Computed values

Formula & Functional & Remark & Transition-state energy relative to the adsorbed reactant [eV] \\
\hline
dissociation of adsorbed OCHC(C)CHO into adsorbed CHC(C)CHO and O on Ir(100) & rev-vdW-DF2 & this method missed its lab check & 1.50 \\